Relaxed structures from a DFT study of Ti on W's site in free-standing monolayer WSe2 (2H) under 2% biaxial compression

They can include metastable forms and reference structures, such as a clean host or a free molecule. Learned potentials proposed many of the starting structures, and made any amorphous part.

A slab (Se72TiW35, charge +2, net moment 2 μB), relaxed in r2SCAN+rVV10:
108
Lattice="19.3992 0 0 -9.6996 16.8002 0 0 0 19" pbc="T T F"
Se -0.001 1.895 7.838
Se 3.23 1.865 7.818
Se 6.473 1.866 7.809
Se 9.699 1.866 7.804
Se 12.93 1.868 7.81
Se 16.177 1.86 7.821
Se -1.621 4.7 7.79
Se 1.624 4.697 7.793
Se 4.853 4.668 7.809
Se 8.085 4.667 7.809
Se 11.317 4.666 7.81
Se 14.547 4.667 7.81
Se -3.234 7.472 7.809
Se 0 7.474 7.812
Se 3.237 7.473 7.808
Se 6.47 7.464 7.804
Se 9.7 7.464 7.809
Se 12.932 7.466 7.804
Se -4.846 10.26 7.808
Se -1.613 10.269 7.804
Se 1.616 10.267 7.804
Se 4.846 10.259 7.808
Se 8.083 10.262 7.809
Se 11.319 10.261 7.809
Se -6.443 13.047 7.795
Se 6.444 13.045 7.794
Se -3.223 13.061 7.812
Se 0 13.062 7.804
Se 3.226 13.062 7.813
Se 9.699 13.069 7.818
Se -8.055 15.85 7.833
Se -4.821 15.855 7.795
Se -1.609 15.866 7.808
Se 1.611 15.865 7.81
Se 4.818 15.853 7.79
Se 8.057 15.852 7.838
W 9.701 0.003 9.5
W 12.93 -0.002 9.5
W 4.855 2.799 9.5
W 8.089 2.799 9.5
W 11.311 2.796 9.5
W 14.553 2.797 9.5
W -1.628 2.874 9.5
W 1.632 2.863 9.5
W -3.234 5.602 9.5
W 0.001 5.599 9.5
W 3.236 5.607 9.5
W 6.466 5.602 9.5
W 9.702 5.598 9.5
W 12.933 5.606 9.5
W -1.618 8.41 9.5
W 1.62 8.407 9.5
W 4.857 8.395 9.5
W 8.081 8.398 9.5
W 11.319 8.395 9.5
W 14.546 8.396 9.5
W -6.46 11.196 9.5
W -3.228 11.191 9.5
W 0.003 11.198 9.5
W 3.229 11.193 9.5
W 6.461 11.193 9.5
W 9.702 11.195 9.5
W -8.038 13.957 9.5
W -4.844 13.996 9.5
W -1.607 13.999 9.5
W 1.606 13.996 9.5
W 4.85 13.999 9.5
W 8.037 13.955 9.5
Ti -9.691 16.794 9.5
W -6.407 16.782 9.5
W -3.227 16.797 9.5
W 6.397 16.773 9.5
Se -0.001 1.896 11.162
Se 3.23 1.865 11.182
Se 6.473 1.866 11.191
Se 9.699 1.866 11.196
Se 12.93 1.868 11.19
Se 16.177 1.86 11.179
Se -1.621 4.7 11.21
Se 1.624 4.697 11.207
Se 4.853 4.668 11.191
Se 8.085 4.667 11.191
Se 11.317 4.666 11.19
Se 14.547 4.667 11.19
Se -3.234 7.472 11.191
Se 0.001 7.474 11.187
Se 3.237 7.473 11.192
Se 6.47 7.464 11.196
Se 9.7 7.464 11.191
Se 12.933 7.466 11.196
Se -4.845 10.26 11.192
Se -1.613 10.269 11.196
Se 1.616 10.267 11.196
Se 4.846 10.259 11.192
Se 8.083 10.262 11.191
Se 11.319 10.261 11.191
Se -6.443 13.047 11.205
Se 6.444 13.045 11.207
Se -3.223 13.061 11.189
Se 0 13.062 11.196
Se 3.226 13.062 11.188
Se 9.699 13.069 11.182
Se -8.055 15.85 11.167
Se -4.821 15.855 11.205
Se -1.609 15.866 11.192
Se 1.611 15.865 11.191
Se 4.818 15.853 11.21
Se 8.057 15.852 11.163

A slab (Se72TiW35, charge +2), relaxed in r2SCAN+rVV10:
108
Lattice="19.3992 0 0 -9.6996 16.8002 0 0 0 19" pbc="T T F"
Se 0 1.877 7.847
Se 3.228 1.857 7.823
Se 6.469 1.867 7.809
Se 9.701 1.867 7.799
Se 12.932 1.866 7.809
Se 16.177 1.856 7.829
Se -1.618 4.697 7.784
Se 1.619 4.693 7.789
Se 4.851 4.669 7.806
Se 8.084 4.665 7.808
Se 11.316 4.665 7.81
Se 14.55 4.668 7.807
Se -3.237 7.472 7.811
Se 0.001 7.475 7.812
Se 3.236 7.471 7.809
Se 6.466 7.466 7.804
Se 9.7 7.464 7.806
Se 12.933 7.465 7.803
Se -4.847 10.265 7.803
Se -1.615 10.269 7.802
Se 1.614 10.27 7.803
Se 4.847 10.265 7.804
Se 8.081 10.259 7.808
Se 11.318 10.259 7.809
Se -6.462 13.058 7.806
Se -3.233 13.064 7.811
Se 0 13.065 7.801
Se 3.231 13.062 7.812
Se 6.461 13.058 7.808
Se 9.701 13.057 7.81
Se -8.07 15.861 7.807
Se -4.829 15.857 7.789
Se -1.613 15.865 7.81
Se 1.612 15.866 7.812
Se 4.825 15.854 7.786
Se 8.07 15.861 7.82
W 9.698 0.01 9.499
W 4.851 2.803 9.499
W 8.091 2.794 9.498
W 11.311 2.794 9.499
W 14.548 2.802 9.5
W -1.623 2.878 9.501
W 1.63 2.866 9.5
W -3.228 5.598 9.499
W -0.002 5.597 9.499
W 3.231 5.599 9.498
W 6.465 5.603 9.498
W 9.699 5.601 9.498
W 12.936 5.603 9.498
W -1.619 8.41 9.498
W 1.62 8.411 9.498
W 4.854 8.404 9.498
W 8.081 8.393 9.499
W 11.32 8.392 9.498
W 14.542 8.404 9.498
W -6.46 11.191 9.499
W -3.229 11.192 9.498
W -0.001 11.203 9.498
W 3.229 11.191 9.499
W 6.46 11.191 9.5
W 9.698 11.19 9.5
W -4.852 14.008 9.499
W -1.609 13.995 9.498
W 1.609 13.995 9.499
W 4.848 14.008 9.501
W 8.081 13.976 9.501
W 11.319 13.978 9.501
Ti 9.719 16.729 9.503
W -6.414 16.772 9.5
W -3.235 16.797 9.499
W 3.238 16.796 9.5
W 6.405 16.762 9.502
Se 0.001 1.879 11.156
Se 3.229 1.858 11.176
Se 6.47 1.868 11.188
Se 9.7 1.867 11.198
Se 12.931 1.867 11.19
Se 16.176 1.857 11.172
Se -1.619 4.698 11.215
Se 1.619 4.694 11.21
Se 4.851 4.67 11.19
Se 8.084 4.665 11.187
Se 11.316 4.666 11.187
Se 14.549 4.669 11.191
Se -3.237 7.473 11.186
Se 0.001 7.475 11.185
Se 3.236 7.471 11.188
Se 6.466 7.465 11.193
Se 9.7 7.464 11.191
Se 12.933 7.465 11.194
Se -4.846 10.265 11.194
Se -1.615 10.269 11.194
Se 1.613 10.27 11.194
Se 4.846 10.264 11.194
Se 8.081 10.258 11.191
Se 11.318 10.258 11.19
Se -6.461 13.057 11.193
Se -3.232 13.063 11.186
Se 0 13.065 11.196
Se 3.23 13.061 11.187
Se 6.46 13.057 11.193
Se 9.702 13.056 11.192
Se -8.067 15.86 11.196
Se -4.828 15.857 11.21
Se -1.613 15.865 11.187
Se 1.611 15.866 11.187
Se 4.824 15.854 11.216
Se 8.069 15.861 11.184

A slab (Se72TiW35, net moment 2 μB), relaxed in r2SCAN+rVV10:
108
Lattice="19.3992 0 0 -9.6996 16.8002 0 0 0 19" pbc="T T F"
Se 0.001 1.884 7.847
Se 3.226 1.859 7.826
Se 6.468 1.866 7.811
Se 9.7 1.866 7.808
Se 12.932 1.866 7.81
Se 16.174 1.858 7.825
Se -1.619 4.695 7.794
Se 1.62 4.696 7.794
Se 4.85 4.667 7.811
Se 8.083 4.665 7.813
Se 11.316 4.665 7.812
Se 14.55 4.667 7.81
Se -3.235 7.473 7.811
Se 0 7.476 7.813
Se 3.236 7.473 7.811
Se 6.467 7.465 7.81
Se 9.7 7.464 7.809
Se 12.933 7.466 7.81
Se -4.847 10.264 7.807
Se -1.615 10.269 7.808
Se 1.616 10.269 7.808
Se 4.847 10.264 7.806
Se 8.082 10.261 7.812
Se 11.319 10.261 7.812
Se -6.463 13.058 7.812
Se -3.23 13.062 7.812
Se 0 13.065 7.807
Se 3.231 13.061 7.811
Se 6.463 13.058 7.812
Se 9.7 13.055 7.804
Se -8.066 15.857 7.817
Se -4.827 15.855 7.795
Se -1.613 15.865 7.812
Se 1.613 15.865 7.811
Se 4.828 15.855 7.794
Se 8.067 15.857 7.817
W 9.7 0.003 9.5
W 4.853 2.801 9.501
W 8.086 2.796 9.5
W 11.314 2.796 9.5
W 14.547 2.801 9.499
W -1.624 2.864 9.5
W 1.624 2.865 9.5
W -3.232 5.606 9.5
W 0 5.605 9.5
W 3.233 5.606 9.5
W 6.465 5.601 9.501
W 9.7 5.599 9.5
W 12.935 5.6 9.5
W -4.852 8.402 9.5
W -1.618 8.407 9.5
W 1.619 8.407 9.5
W 4.852 8.402 9.5
W 8.084 8.395 9.5
W 11.316 8.395 9.5
W -6.457 11.191 9.5
W -3.232 11.195 9.5
W 0 11.201 9.5
W 3.233 11.194 9.5
W 6.458 11.191 9.5
W 9.7 11.195 9.5
W -4.844 14.001 9.5
W -1.612 13.996 9.5
W 1.613 13.996 9.499
W 4.845 14.001 9.499
W 8.09 13.974 9.499
W 11.31 13.973 9.5
Ti 9.701 16.738 9.5
W -6.415 16.77 9.5
W -3.232 16.796 9.5
W 3.232 16.797 9.499
W 6.416 16.77 9.499
Se 0 1.883 11.153
Se 3.226 1.859 11.175
Se 6.468 1.866 11.19
Se 9.7 1.866 11.192
Se 12.932 1.865 11.189
Se 16.174 1.858 11.174
Se -1.62 4.695 11.205
Se 1.62 4.696 11.206
Se 4.85 4.667 11.19
Se 8.084 4.665 11.188
Se 11.317 4.665 11.188
Se 14.55 4.667 11.189
Se -3.235 7.473 11.189
Se 0 7.476 11.187
Se 3.236 7.473 11.189
Se 6.467 7.466 11.19
Se 9.7 7.464 11.191
Se 12.933 7.465 11.19
Se -4.847 10.264 11.193
Se -1.615 10.269 11.191
Se 1.616 10.269 11.191
Se 4.848 10.264 11.193
Se 8.081 10.261 11.188
Se 11.319 10.261 11.188
Se -6.463 13.058 11.188
Se -3.23 13.061 11.189
Se 0.001 13.065 11.192
Se 3.231 13.062 11.188
Se 6.463 13.058 11.187
Se 9.7 13.055 11.196
Se -8.066 15.856 11.183
Se -4.827 15.855 11.206
Se -1.612 15.864 11.188
Se 1.613 15.864 11.188
Se 4.828 15.855 11.204
Se 8.067 15.856 11.182

A slab (Se72TiW35), relaxed in r2SCAN+rVV10:
108
Lattice="19.3992 0 0 -9.6996 16.8002 0 0 0 19" pbc="T T F"
Se 0.002 1.879 7.838
Se 3.247 1.87 7.804
Se 6.475 1.866 7.809
Se 9.701 1.865 7.809
Se 12.938 1.863 7.81
Se 16.195 1.85 7.845
Se -1.616 4.703 7.78
Se 1.62 4.676 7.812
Se 4.853 4.669 7.814
Se 8.086 4.667 7.81
Se 11.32 4.664 7.814
Se 14.554 4.663 7.811
Se -3.234 7.472 7.815
Se 0.003 7.474 7.813
Se 3.235 7.472 7.806
Se 6.468 7.465 7.811
Se 9.701 7.463 7.81
Se 12.935 7.465 7.809
Se -4.849 10.268 7.808
Se -1.618 10.271 7.808
Se 1.615 10.267 7.81
Se 4.846 10.262 7.806
Se 8.082 10.262 7.814
Se 11.32 10.258 7.809
Se -6.472 13.066 7.818
Se -3.234 13.067 7.808
Se -0.005 13.065 7.808
Se 3.228 13.059 7.812
Se 6.46 13.059 7.813
Se 9.703 13.051 7.802
Se 4.819 15.847 7.78
Se -8.083 15.866 7.784
Se -4.852 15.871 7.817
Se -1.618 15.864 7.809
Se 1.611 15.864 7.815
Se 8.073 15.858 7.838
W 3.224 0.017 9.5
W 6.474 0.002 9.5
W 9.694 0 9.5
W 1.658 2.811 9.5
W 4.86 2.796 9.5
W 8.088 2.801 9.5
W 11.319 2.792 9.5
W 14.551 2.798 9.5
W -1.593 2.894 9.5
W -3.225 5.596 9.5
W -0.012 5.603 9.5
W 3.234 5.615 9.5
W 6.471 5.6 9.5
W 9.702 5.598 9.5
W 12.94 5.601 9.5
W -4.853 8.404 9.5
W -1.615 8.409 9.5
W 1.622 8.404 9.5
W 4.849 8.4 9.5
W 8.085 8.395 9.5
W 11.317 8.394 9.5
W -3.233 11.201 9.5
W -0.002 11.2 9.5
W 3.232 11.193 9.5
W 6.453 11.191 9.5
W 9.707 11.193 9.5
W 12.935 11.191 9.5
W -4.844 13.997 9.5
W -1.618 13.999 9.5
W 1.609 13.993 9.5
W 4.839 14.008 9.5
W 8.096 13.959 9.5
W 11.294 13.998 9.5
W 6.398 16.732 9.5
Ti -9.627 16.759 9.5
W 3.24 16.794 9.5
Se 16.194 1.85 11.155
Se 0.002 1.879 11.162
Se 3.247 1.87 11.197
Se 6.475 1.866 11.192
Se 9.702 1.865 11.191
Se 12.938 1.863 11.189
Se -1.616 4.703 11.22
Se 1.62 4.676 11.188
Se 4.853 4.669 11.186
Se 8.086 4.667 11.19
Se 11.32 4.664 11.186
Se 14.554 4.663 11.189
Se -3.234 7.472 11.185
Se 0.003 7.474 11.187
Se 3.235 7.472 11.194
Se 6.468 7.465 11.189
Se 9.701 7.463 11.19
Se 12.935 7.465 11.191
Se -4.849 10.268 11.192
Se -1.618 10.271 11.192
Se 1.615 10.267 11.19
Se 4.846 10.262 11.194
Se 8.082 10.262 11.186
Se 11.32 10.258 11.191
Se -6.472 13.066 11.182
Se -3.234 13.067 11.192
Se -0.005 13.065 11.192
Se 3.228 13.059 11.187
Se 6.46 13.059 11.187
Se 9.703 13.051 11.198
Se 4.819 15.847 11.219
Se -8.083 15.866 11.216
Se -4.852 15.871 11.183
Se -1.618 15.864 11.191
Se 1.611 15.864 11.185
Se 8.073 15.858 11.162

A slab (Se72TiW35, charge +1, net moment 3 μB), relaxed in r2SCAN+rVV10:
108
Lattice="19.3992 0 0 -9.6996 16.8002 0 0 0 19" pbc="T T F"
Se 0 1.897 7.835
Se 3.229 1.865 7.82
Se 6.47 1.868 7.81
Se 9.699 1.869 7.806
Se 12.929 1.868 7.81
Se 16.171 1.864 7.82
Se -1.622 4.697 7.795
Se 1.621 4.697 7.795
Se 4.852 4.67 7.811
Se 8.084 4.668 7.811
Se 11.315 4.668 7.81
Se 14.546 4.67 7.81
Se -3.236 7.473 7.809
Se 0 7.476 7.813
Se 3.236 7.473 7.81
Se 6.468 7.466 7.806
Se 9.699 7.466 7.81
Se 12.931 7.466 7.806
Se -4.846 10.262 7.809
Se -1.614 10.268 7.806
Se 1.614 10.268 7.806
Se 4.846 10.262 7.809
Se 8.082 10.264 7.81
Se 11.317 10.264 7.81
Se -6.443 13.048 7.795
Se 6.444 13.048 7.795
Se -3.226 13.063 7.812
Se 0 13.065 7.806
Se 3.226 13.063 7.812
Se 9.7 13.073 7.819
Se -8.057 15.852 7.835
Se -4.821 15.857 7.795
Se -1.61 15.867 7.809
Se 1.61 15.867 7.809
Se 4.822 15.857 7.795
Se 8.057 15.853 7.835
Ti 0 0 9.5
W 9.7 0.005 9.5
W 4.853 2.802 9.5
W 8.086 2.799 9.5
W 11.313 2.799 9.5
W 14.547 2.802 9.5
W -1.63 2.862 9.5
W 1.63 2.863 9.5
W -3.235 5.607 9.5
W 0 5.603 9.5
W 3.234 5.606 9.5
W 6.467 5.604 9.5
W 9.7 5.6 9.5
W 12.932 5.604 9.5
W -1.619 8.408 9.5
W 1.619 8.408 9.5
W 4.854 8.398 9.5
W 8.08 8.398 9.5
W 11.319 8.398 9.5
W 14.545 8.398 9.5
W -6.462 11.197 9.5
W -3.228 11.194 9.5
W 0 11.2 9.5
W 3.228 11.194 9.5
W 6.461 11.197 9.5
W 9.699 11.198 9.5
W -8.035 13.958 9.5
W -4.847 13.999 9.5
W -1.608 13.999 9.5
W 1.609 13.999 9.5
W 4.847 13.999 9.5
W 8.037 13.958 9.5
W -6.406 16.781 9.5
W -3.227 16.798 9.5
W 3.227 16.798 9.5
W 6.406 16.781 9.5
Se 0 1.896 11.164
Se 3.229 1.865 11.18
Se 6.47 1.868 11.19
Se 9.7 1.869 11.193
Se 12.929 1.868 11.189
Se 16.171 1.865 11.18
Se -1.622 4.696 11.205
Se 1.621 4.696 11.205
Se 4.852 4.67 11.19
Se 8.084 4.668 11.19
Se 11.315 4.668 11.189
Se 14.546 4.67 11.19
Se -3.236 7.473 11.19
Se 0 7.476 11.187
Se 3.236 7.473 11.191
Se 6.468 7.466 11.194
Se 9.7 7.466 11.189
Se 12.931 7.466 11.193
Se -4.846 10.262 11.19
Se -1.614 10.268 11.194
Se 1.614 10.268 11.194
Se 4.846 10.262 11.19
Se 8.082 10.264 11.19
Se 11.317 10.264 11.19
Se -6.443 13.048 11.205
Se 6.444 13.048 11.205
Se -3.225 13.063 11.187
Se 0 13.065 11.193
Se 3.226 13.063 11.187
Se 9.7 13.073 11.181
Se -8.057 15.853 11.165
Se -4.821 15.857 11.205
Se -1.61 15.867 11.19
Se 1.61 15.866 11.19
Se 4.822 15.857 11.205
Se 8.058 15.852 11.166

A slab (Se72TiW35, charge +1, net moment 1 μB), relaxed in r2SCAN+rVV10:
108
Lattice="19.3992 0 0 -9.6996 16.8002 0 0 0 19" pbc="T T F"
Se 0.003 1.888 7.83
Se 3.232 1.863 7.821
Se 6.473 1.866 7.81
Se 9.702 1.867 7.807
Se 12.93 1.866 7.81
Se 16.171 1.864 7.82
Se -1.619 4.692 7.794
Se 1.622 4.692 7.793
Se 4.854 4.669 7.81
Se 8.086 4.666 7.811
Se 11.317 4.666 7.811
Se 14.548 4.668 7.811
Se -3.234 7.471 7.81
Se 0.002 7.472 7.814
Se 3.237 7.47 7.81
Se 6.469 7.466 7.807
Se 9.701 7.465 7.811
Se 12.933 7.465 7.806
Se -4.845 10.261 7.81
Se -1.613 10.266 7.807
Se 1.616 10.267 7.807
Se 4.848 10.261 7.81
Se 8.083 10.262 7.81
Se 11.318 10.263 7.812
Se -6.443 13.049 7.794
Se 6.448 13.049 7.796
Se -3.225 13.062 7.814
Se 0.002 13.063 7.806
Se 3.229 13.062 7.813
Se 9.704 13.071 7.821
Se -8.06 15.854 7.83
Se -4.822 15.856 7.793
Se -1.609 15.865 7.81
Se 1.613 15.865 7.811
Se 4.827 15.856 7.797
Se 8.065 15.854 7.832
Ti 0.01 0.001 9.499
W 9.701 0.003 9.5
W 4.856 2.802 9.5
W 8.089 2.797 9.5
W 11.315 2.798 9.5
W 14.547 2.799 9.501
W -1.629 2.858 9.5
W 1.631 2.859 9.499
W -3.231 5.604 9.5
W 0.003 5.598 9.5
W 3.234 5.603 9.5
W 6.469 5.603 9.5
W 9.701 5.599 9.5
W 12.934 5.603 9.5
W -1.618 8.406 9.5
W 1.621 8.406 9.5
W 4.855 8.397 9.5
W 8.082 8.398 9.5
W 11.321 8.397 9.5
W 14.546 8.396 9.5
W -6.46 11.198 9.5
W -3.227 11.192 9.5
W 0.001 11.198 9.5
W 3.23 11.194 9.501
W 6.464 11.196 9.5
W 9.699 11.195 9.5
W -8.034 13.956 9.5
W -4.848 14 9.5
W -1.606 13.997 9.5
W 1.611 13.997 9.501
W 4.849 13.998 9.501
W 8.041 13.963 9.501
W -6.405 16.779 9.5
W -3.228 16.796 9.5
W 3.231 16.797 9.501
W 6.415 16.78 9.501
Se 0.003 1.888 11.168
Se 3.232 1.863 11.178
Se 6.472 1.866 11.19
Se 9.702 1.867 11.194
Se 12.93 1.866 11.191
Se 16.172 1.865 11.181
Se -1.618 4.691 11.206
Se 1.622 4.691 11.206
Se 4.854 4.668 11.19
Se 8.085 4.666 11.19
Se 11.317 4.666 11.19
Se 14.548 4.668 11.19
Se -3.234 7.47 11.19
Se 0.002 7.471 11.187
Se 3.237 7.47 11.19
Se 6.469 7.465 11.194
Se 9.701 7.465 11.19
Se 12.933 7.465 11.195
Se -4.845 10.261 11.191
Se -1.613 10.266 11.194
Se 1.616 10.267 11.194
Se 4.848 10.261 11.19
Se 8.083 10.262 11.191
Se 11.319 10.263 11.189
Se -6.443 13.049 11.207
Se 6.448 13.049 11.205
Se -3.225 13.062 11.187
Se 0.002 13.063 11.194
Se 3.228 13.062 11.188
Se 9.703 13.071 11.18
Se -8.059 15.855 11.169
Se -4.823 15.857 11.207
Se -1.609 15.865 11.191
Se 1.613 15.865 11.19
Se 4.827 15.856 11.205
Se 8.066 15.854 11.169

A slab (Se72TiW35, charge +1, net moment 3 μB), relaxed in HSE06:
108
Lattice="19.3288 0 0 -9.6644 16.7392 0 0 0 19" pbc="T T F"
Se 0 1.89 7.841
Se 3.218 1.857 7.827
Se 6.448 1.86 7.813
Se 9.665 1.861 7.81
Se 12.881 1.86 7.814
Se 16.111 1.857 7.828
Se 11.274 4.65 7.814
Se -1.616 4.682 7.795
Se 1.615 4.682 7.794
Se 4.835 4.653 7.812
Se 8.055 4.65 7.814
Se 14.494 4.653 7.814
Se -3.225 7.445 7.813
Se 0 7.448 7.816
Se 3.225 7.446 7.812
Se 6.444 7.439 7.809
Se 9.664 7.438 7.814
Se 12.884 7.438 7.81
Se -4.829 10.223 7.813
Se -1.609 10.231 7.81
Se 1.609 10.231 7.81
Se 4.828 10.224 7.813
Se 8.052 10.225 7.813
Se 11.277 10.225 7.813
Se -6.417 12.998 7.795
Se -3.214 13.015 7.816
Se 0 13.017 7.81
Se 3.214 13.015 7.817
Se 6.417 12.999 7.795
Se 9.665 13.023 7.827
Se -8.028 15.794 7.84
Se -4.802 15.797 7.794
Se -1.604 15.809 7.813
Se 1.604 15.809 7.814
Se 4.802 15.797 7.796
Se 8.026 15.794 7.841
Ti 0 0 9.5
W 9.664 0.005 9.5
W 4.839 2.793 9.499
W 8.057 2.788 9.499
W 11.272 2.788 9.5
W 14.49 2.793 9.501
W -1.624 2.862 9.5
W 1.624 2.862 9.499
W -3.221 5.585 9.5
W 0 5.582 9.5
W 3.221 5.585 9.499
W 6.443 5.583 9.499
W 9.664 5.579 9.499
W 12.885 5.583 9.5
W -1.614 8.377 9.5
W 1.614 8.377 9.499
W 4.837 8.367 9.499
W 8.05 8.367 9.499
W 11.278 8.367 9.5
W 14.492 8.367 9.5
W -6.438 11.156 9.5
W -3.217 11.153 9.5
W 0 11.159 9.5
W 3.217 11.153 9.5
W 6.438 11.156 9.5
W 9.664 11.152 9.5
W -7.998 13.902 9.5
W -4.83 13.948 9.5
W -1.603 13.948 9.5
W 1.603 13.948 9.5
W 4.83 13.948 9.501
W 7.998 13.901 9.5
W -6.374 16.714 9.499
W -3.217 16.736 9.499
W 3.216 16.736 9.501
W 6.374 16.714 9.501
Se 0.001 1.89 11.159
Se 3.218 1.858 11.172
Se 6.447 1.86 11.186
Se 9.664 1.861 11.19
Se 12.881 1.86 11.187
Se 16.111 1.858 11.173
Se -1.616 4.682 11.205
Se 1.616 4.682 11.204
Se 4.835 4.653 11.186
Se 8.054 4.65 11.185
Se 11.274 4.65 11.185
Se 14.494 4.653 11.187
Se -3.225 7.446 11.186
Se 0 7.448 11.183
Se 3.225 7.445 11.186
Se 6.444 7.438 11.189
Se 9.664 7.438 11.185
Se 12.884 7.439 11.19
Se -4.828 10.223 11.186
Se -1.608 10.231 11.19
Se 1.609 10.23 11.19
Se 4.828 10.223 11.186
Se 8.052 10.225 11.186
Se 11.277 10.225 11.186
Se -6.417 12.999 11.205
Se -3.214 13.015 11.183
Se 0 13.016 11.19
Se 3.214 13.014 11.183
Se 6.417 12.998 11.205
Se 9.665 13.023 11.173
Se -8.027 15.794 11.159
Se -4.802 15.797 11.204
Se -1.604 15.809 11.186
Se 1.603 15.809 11.187
Se 4.801 15.797 11.206
Se 8.028 15.793 11.16

A slab (Se72TiW35, charge +1, net moment 1 μB), relaxed in HSE06:
108
Lattice="19.3288 0 0 -9.6644 16.7392 0 0 0 19" pbc="T T F"
Se 0.002 1.887 7.839
Se 3.219 1.858 7.828
Se 6.449 1.86 7.814
Se 9.665 1.861 7.81
Se 12.882 1.86 7.814
Se 16.112 1.858 7.829
Se -1.614 4.68 7.795
Se 1.616 4.681 7.794
Se 4.836 4.654 7.813
Se 8.055 4.65 7.815
Se 11.275 4.65 7.815
Se 14.495 4.653 7.815
Se -3.224 7.445 7.814
Se 0 7.448 7.817
Se 3.225 7.446 7.814
Se 6.445 7.439 7.81
Se 9.665 7.438 7.815
Se 12.885 7.439 7.81
Se -4.828 10.224 7.814
Se -1.608 10.23 7.81
Se 1.609 10.231 7.81
Se 4.829 10.224 7.814
Se 8.052 10.225 7.813
Se 11.277 10.225 7.814
Se -6.418 13.001 7.794
Se -3.214 13.015 7.817
Se 0.001 13.017 7.81
Se 3.215 13.015 7.817
Se 6.419 13 7.796
Se 9.666 13.023 7.828
Se -8.03 15.797 7.839
Se -4.803 15.797 7.794
Se -1.604 15.809 7.814
Se 1.605 15.809 7.814
Se 4.804 15.798 7.796
Se 8.03 15.795 7.84
Ti 0.005 0.001 9.5
W 9.665 0.005 9.5
W 4.84 2.794 9.5
W 8.058 2.788 9.5
W 11.272 2.788 9.5
W 14.49 2.792 9.501
W -1.625 2.862 9.501
W 1.626 2.862 9.5
W -3.219 5.584 9.5
W 0.001 5.579 9.5
W 3.221 5.585 9.5
W 6.444 5.584 9.5
W 9.665 5.58 9.5
W 12.886 5.584 9.5
W -1.614 8.376 9.5
W 1.614 8.377 9.5
W 4.837 8.367 9.5
W 8.051 8.367 9.5
W 11.279 8.367 9.5
W 14.492 8.367 9.5
W -6.438 11.159 9.5
W -3.217 11.153 9.5
W 0 11.159 9.5
W 3.217 11.153 9.5
W 6.439 11.157 9.5
W 9.663 11.152 9.5
W -7.998 13.9 9.5
W -1.602 13.948 9.5
W 1.603 13.948 9.5
W 4.831 13.948 9.501
W 8 13.905 9.5
W -4.831 13.95 9.5
W -6.372 16.715 9.5
W -3.218 16.736 9.5
W 3.217 16.736 9.501
W 6.378 16.714 9.5
Se 0.002 1.886 11.161
Se 3.22 1.858 11.171
Se 6.448 1.861 11.186
Se 9.665 1.861 11.191
Se 12.881 1.86 11.187
Se 16.112 1.858 11.173
Se -1.614 4.68 11.206
Se 1.616 4.68 11.206
Se 4.836 4.654 11.186
Se 8.055 4.65 11.186
Se 11.275 4.65 11.186
Se 14.494 4.653 11.187
Se -3.224 7.445 11.187
Se 0 7.448 11.183
Se 3.225 7.445 11.186
Se 6.445 7.439 11.19
Se 9.665 7.439 11.186
Se 12.885 7.439 11.191
Se -4.828 10.224 11.186
Se -1.608 10.23 11.19
Se 1.609 10.231 11.19
Se 4.829 10.224 11.186
Se 8.052 10.225 11.187
Se 11.277 10.225 11.186
Se -6.418 13.001 11.206
Se -3.214 13.015 11.183
Se 0 13.017 11.19
Se 3.215 13.015 11.184
Se 6.419 13 11.205
Se 9.666 13.023 11.173
Se -8.03 15.797 11.161
Se -4.803 15.798 11.206
Se -1.604 15.809 11.186
Se 1.604 15.808 11.187
Se 4.804 15.798 11.205
Se 8.032 15.795 11.16
